Simulation summary

crystal & symmetry & system & theory & remark & top zone-centre optical mode [cm-1] \\
\hline
ordered YSc₀.₅In₀.₅N₂ & #47 & - & PET-MAD-S 1.6 (machine-learned potential) & without LO-TO splitting & 598 \\
B₄NPSb₂ & #160 & - & PET-MAD-S 1.6 (machine-learned potential) & without LO-TO splitting & 958 \\
Ag₅Al₄ & #193 & - & EAM (force field) & without LO-TO splitting & 263 \\
PtS & P42/mmc & - & GFN1-xTB (tight binding) & doubtful: it relaxed to a cell whose proportions differ from the given one's by over 8%; without LO-TO splitting & 370 \\
V4CrMo & Cmmm & - & PET-OMat-S (machine-learned potential) & without LO-TO splitting & 293 \\
BaHfSb₂O₈ & #164 & - & CHGNet 0.3.0 (machine-learned potential) & without LO-TO splitting & 804 \\
Cu₃AuTe₂ & #214 & - & SevenNet-0 (machine-learned potential) & without LO-TO splitting & 188 \\
ZrSn2S6 & P-31m & - & rev-vdW-DF2 & without LO-TO splitting & 318 \\
Ti₂CoPd₂Si₄ & #164 & - & MACE-MPA-0 (machine-learned potential) & without LO-TO splitting & 298 \\
MoRuGe & #187 & - & PBEsol & without LO-TO splitting & 295 \\
CAl₄F₆O & #160 & - & rVV10 & without LO-TO splitting & 1994 \\
Sn4Si7C & P3m1 & - & GFN1-xTB (tight binding) & without LO-TO splitting & 522 \\
HgCoS2 & P63/mmc & - & MACE-MPA-0 (machine-learned potential) & doubtful: it relaxed to a cell whose proportions differ from the given one's by over 8%; without LO-TO splitting & 310 \\
SrMgSCl2 & P2/m & - & rVV10 & without LO-TO splitting & 295 \\
C10H7Sb3 & P-1 & at 1.5 GPa & rVV10 & without LO-TO splitting & 3095 \\
KInCl₃ & #148 & - & N12 & without LO-TO splitting & 249 \\
KGaGeO₄ & #82 & - & r²SCAN & without LO-TO splitting & 876 \\
Eu₆FeCoC₈ & #2 & - & PET-OMat-S (machine-learned potential) & without LO-TO splitting & 1540 \\
Sc₃In₂Al₂N₇ & #160 & - & PET-OMAD-S (machine-learned potential) & without LO-TO splitting & 679 \\
Ca2Ge4Se3S3 & P2/m & - & r²SCAN & without LO-TO splitting & 256 \\
InBr & Cmcm & - & r²SCAN & without LO-TO splitting & 96 \\
Sb₂GaPAs₂ & #44 & - & r²SCAN & doubtful: it relaxed to a cell whose proportions differ from the given one's by over 8%; without LO-TO splitting & 354 \\
Ru2NiCu5 & C2/m & - & PET-OMat-S (machine-learned potential) & without LO-TO splitting & 271 \\
AuAlS2 & P42/m & - & PBEsol & doubtful: it relaxed to a cell whose proportions differ from the given one's by over 8%; without LO-TO splitting & 495 \\
In₅AlAs₄Sb₂ & #156 & - & PBEsol & without LO-TO splitting & 337 \\
NbCrW₄CN₅ & #6 & - & MACE-MPA-0 (machine-learned potential) & without LO-TO splitting & 519 \\
MgCo2 & Fd-3m & - & MACE-MPA-0 (machine-learned potential) & without LO-TO splitting & 277 \\
NaCdCl₃ & #148 & - & PBEsol & without LO-TO splitting & 233 \\
Ta₂W₅ & #166 & - & EAM (force field) & without LO-TO splitting & 193 \\
TaVB4 & Pmma & - & MACE-MPA-0 (machine-learned potential) & without LO-TO splitting & 914 \\
AgAu₅In₂ & #25 & - & MACE-MPA-0 (machine-learned potential) & without LO-TO splitting & 130 \\
Cu₄FeAl₅ & #123 & - & EAM (force field) & without LO-TO splitting & 266 \\